Simulation summary

According to RPBE//rev-vdW-DF2, Mo((CH3)3CN)2Cl2 adsorbed on Mo(110) precovered with 5.7 CH3 per nm² (surface cell area 1.75 nm²) (remark: the same calculation in rev-vdW-DF2 missed its lab check on clean surfaces; a ligand has nearly left the adsorbed molecule; an adsorbed state may be short-lived; it may split as it lands) has a change in adsorption energy relative to the clean surface (positive = weaker binding) of 3.76 eV.